At the PET-OMAD-S (machine-learned potential) level, La2OsRhSi4 in Amm2 shows a formation energy of -0.85 eV per atom.
At the HSE06 level, Cr3As in Pm-3n (remark: doubtful: it includes the strain energy of another functional's geometry) shows a formation energy of 0.71 eV per atom.
At the MACE-MPA-0 (machine-learned potential) level, Hg2GeTe4 in I-4 shows a formation energy of -0.14 eV per atom.
According to PBEsol, Co4Ni3Pd in P-6m2 has a formation energy of 0.04 eV per atom.